Computed values

| Compound | Space group | Case | Method | Computed direct gap E_g,dir [eV] |
|---|---|---|---|---|
| ordered In1.5Ga0.5O3 | No. 146 | +3% equibiaxial strain in (0001), other strain components zero | PBEsol | 0.784 |